Calculated properties

| Formula | Symmetry | Method | Remark | Result |
|---|---|---|---|---|
| YbCdGe | P-62m | r2SCAN + spin-orbit coupling | The undoped crystal's own electrons and holes change the coefficient by 10 μV/K or more up to 10²¹ per cm³ at 300 K, up to 10²¹ at 600 K and up to 10²¹ at 900 K, and the second set's often at heavier doping and lower temperature too. Those values, of which some even have their sign reversed, hang on the overlap, and on giving electrons and holes the same relaxation time. r2SCAN can close a real gap | undoped Seebeck coefficient at 300 K -109 μV/K; undoped Seebeck coefficient at 600 K -128 μV/K; undoped Seebeck coefficient at 900 K -101 μV/K |
| BiCuSe₂ | Pnma | r2SCAN+rVV10 | - | Bi-projected ⟨ωph⟩ 74 cm-1; Cu-projected ⟨ωph⟩ 118 cm-1; Se-projected ⟨ωph⟩ 142 cm-1 |